Simulation summary

Q: What does r²SCAN+rVV10 give for I-adsorbed InP(110) (θ = 2.7 I/nm², initially adsorbate-free surface) (1.47 nm² supercell) (remark: a rebuilt layer, which a real surface needn't reach; from a provisional projection)?
A: The mean I-In ICOHP (added I bonded to 2 In) is -3.32 eV and the mean I-In bond order ICOBI (added I bonded to 2 In) is 0.61.